According to r²SCAN, Si interface diffusion at the Mo(110) ∥ β-Si<sub>3</sub>N<sub>4</sub>(0001) CSL interface (15:2 supercell match, relative rotation 19.5°, with the strain (3.6% and 1.5%) applied to Si<sub>3</sub>N<sub>4</sub>) (remark: this method missed its lab check; an idealized interface) has a migration energy of the Si–vacancy pair on Mo sites along [-111] of 2.95 eV, a migration energy of the Si–vacancy pair on Mo sites along [1-12] of 2.95 eV, a migration energy of the Si interstitial or interstitialcy along [-111] of 3.57 eV and a migration energy of the Si interstitial or interstitialcy along [1-12] of 3.54 eV.